Computed values

Compound & Space group & System & Theory & Remark & Result \\
\hline
Zr4Se3S5 & #8 & - & LDA & - & mean electron mass 0.54 electron masses \\
Cd2OSe & #156 & under 1 GPa & MACE-MPA-0 (machine-learned potential) & without LO-TO splitting & top optical phonon 383 cm⁻¹ \\